First-principles data

formula  symmetry  theory  result
CsLa2Br4Cl  C2/m  HSE06+D3  computed smallest valence-to-conduction band separation at the same k-point 0.76 eV; crystallographic density Dx 5.13 g/cm^3; decomposition energy ΔEd (compound minus competing phases) 64 meV per atom
YNi3Be2  P6/mmm  r2SCAN meta-GGA  net magnetic moment μ 0.0 Bohr magnetons per atom
RbFe2N2  I4/mmm  r2SCAN meta-GGA  formation enthalpy -0.1 eV/atom
YPt2Sn2  P21/m  r2SCAN meta-GGA  crystallographic density Dx 10.88 g/cm^3; decomposition energy ΔEd (compound minus competing phases) 113 meV per atom; E_coh 5.24 eV/atom; DOS(EF) 0.43 per eV per atom
V2NH  I41/amd  r2SCAN meta-GGA  crystallographic density Dx 6.04 g/cm^3; decomposition energy ΔEd (compound minus competing phases) 3 meV per atom; E_coh 4.97 eV/atom; DOS(EF) 0.38 per eV per atom
Ca3AsN  Pm-3m  r2SCAN meta-GGA  computed energy gap 1.1 eV
CuCoF6  C2/c  r2SCAN+U  net magnetic moment μ 0.2 Bohr magnetons per atom
YbCo3  R-3m  r2SCAN meta-GGA  largest atomic magnetic moment 1.93 μ_B; magnetization 0.98 T; magnitude of the spin polarisation P at the Fermi energy 71 %; E(lowest non-FM order) − E(FM) 84 meV per magnetic atom